Calculations on Cr2RhTa3 [P4/mmm, No. 123] with DFT-PBEsol yield an E_form of -0.19 eV per atom.
With DFT-r2SCAN, we obtain for S3SbSc4 [Pmm2, No. 25] an E_form of -1.78 eV per atom.